First-principles data

PBEsol gives a Zn atom occupying a Tl lattice site in TlMgLi2 (space group Fm-3m, #225) (6.25% Zn) (remark: doubtful) an electronic density of states near the Fermi level (within about 0.4 eV) of 0.287 states/eV per atom.
PBEsol gives CuCo (space group P-3m1, #164) a polycrystalline longitudinal sound velocity of 5.661 km s⁻¹, a S-wave velocity of the polycrystalline material of 2.915 km s⁻¹ and a Debye temperature ΘD from the average sound velocity of 438.8 K.